2H-MoS2 in #194, hydrogen–vacancy defect pair (H_i–v_Mo), 2H polytype, at the measured lattice, charge -3, atom: Mo with 6 S at 2.35 to 2.41 Å, 3.2 Å from the defect | PBEsol ΔSCF on r2SCAN geometries (remark: such values missed their lab check, which had only other elements; an unsure alignment) | Mo 3d core-level shift relative to the perfect crystal -1.39 eV